Calculated properties

1. OH/NH-terminated β-Si3N4(0001) with 6.0 OH nm⁻² and 6.0 NH nm⁻², Si atom (bonded to 3 Cl and Si, and to O of the surface) of intact adsorbed Si2Cl6, surface coverage 0.67 nm⁻²: HSE06 ΔSCF on r2SCAN+rVV10 geometries (remark: not checked against measurements; the surface is metastable, as it has a lower form; partly dissociated, with a bond stretched by over 18%; a bond of the surface opens) core-level Si 2p3/2 binding-energy shift (relative to Si bonded to 3 Cl and Si in gaseous Si2Cl6) -0.98 eV
2. (101) surface of α-cristobalite SiO2 with a single-silanol density of 4.9 nm⁻², Si atom (in H5O3Si2; bonded to 3 H and Si) of the adsorbed product of the step O-SiH2(SiH3)* + O3 → O-SiH(SiH3)(OOOH)* (earlier: Si3H8 binds at O-H and loses SiH3 as SiH4), surface coverage 0.61 nm⁻²: HSE06 ΔSCF on r2SCAN+rVV10 geometries (remark: not checked against measurements; the product may have lower forms) core-level Si 2p3/2 binding-energy shift (relative to Si bonded to 3 H and Si in gaseous Si3H8) -0.42 eV
3. clean h-La2O3(0001) surface, Si atom (in Cl3Si; bonded to 3 Cl, and to O of the surface) of reacted SiCl4 (split into Cl3Si (on La and O) and Cl (on La)), surface coverage 0.83 nm⁻²: HSE06 ΔSCF on r2SCAN+rVV10 geometries (remark: not checked against measurements; other products may be lower; a little less sure, as it converged slowly) core-level Si 2p3/2 binding-energy shift (relative to Si bonded to 4 Cl in gaseous SiCl4) -1.96 eV
4. clean NiSi(010) slab (Miller indices referred to the Pnma cell with b shortest), Si atom (bonded to 2 H, and to 2 Ni and Si of the surface) of intact adsorbed SiH2, surface coverage 0.89 nm⁻²: PBEsol ΔSCF on r2SCAN+rVV10 geometries (remark: not checked against measurements; the thin slab distorts; the surface is metastable, as it has a lower form; at best metastable, as a reacted form is lower; a bond of the surface opens) core-level Si 2p3/2 binding-energy shift (relative to Si bonded to 2 H in gaseous SiH2, after adding the adsorbate-free surface's work function) -4.26 eV